Calculated properties

Task: estimate the PBEsol + spin-orbit coupling result for tetragonal intermetallic In$_5$Bi$_3$ in I4/mcm.
Answer: ħω_p,a 3.1 eV and ħω_p,c 2.4 eV